First-principles data

[DFT (PBEsol)] orthorhombic MgSc₂In in Cmcm, #63: electronic DOS in a window of about ±0.2 eV centered on the Fermi energy = 0.793 states/eV per atom, GH = 35.86 GPa, VRH Young's modulus = 90.77 GPa, Poisson's ratio (Voigt–Reuss–Hill average) = 0.266, polycrystalline longitudinal sound velocity = 5.072 km s⁻¹, transverse elastic wave velocity in the polycrystal = 2.864 km s⁻¹
[DFT (LDA)] monoclinic HgPbSn₂S₃Se in Pm, #6: theoretical band-gap energy = 0.00 eV